| Compound | Space group | System | Functional | Remark | Surface energy σ [J m⁻²] |
|---|---|---|---|---|---|
| NbVMo₂ | Fm-3m | (110)-oriented surface, 4.4 Å thick | r2SCAN | - | 2.7 |
| InGa₃AsSb₃ | Cm | (010)-oriented surface, 13.8 Å thick | BEEF-vdW | doubtful: it includes the strain energy of another functional's geometry | 0.3 |
| MgRhZn | I4/mmm | (001) surface, 13.6 Å film | LDA | doubtful: it includes the strain energy of another functional's geometry | 1.1 |
| Nb₂Te₃ | C2/m | (100)-oriented surface, 12.4 Å thick | optB88-vdW | doubtful: it includes the strain energy of another functional's geometry | 0.1 |
| CoPdNi₂ | P3m1 | (11-20)-oriented surface, 7.7 Å thick | r2SCAN | - | 1.9 |
| Ca₂CoTeO₆ | P2₁/c | (010)-oriented surface, 5.6 Å thick | r2SCAN | - | 1.3 |
| Zn₂Al₇ | P-31m | (10-10)-oriented surface, 8.5 Å thick | r2SCAN+D3(BJ) | - | 1.2 |
| La2PAs | R-3m | (11-20) surface, 8.5 Å film | vdW-DF-C09 | doubtful: it includes the strain energy of another functional's geometry | 1.4 |
| MnSe₂O₅ | C2/c | (001)-oriented surface, 5.1 Å thick | r2SCAN | - | 0.2 |
| MgAg₃ZnGa | P2₁/m | (100)-oriented surface, 7.4 Å thick | r2SCAN+SOC | doubtful: it includes the strain energy of another functional's geometry | 1.0 |
| Ga3Al2PAs4 | Cm | (010) surface, 6.0 Å film | r2SCAN+D3(BJ)-ATM | - | 1.0 |
| Sc2RuSn | P4/mmm | (110) surface, 9.1 Å film | PBEsol | - | 1.5 |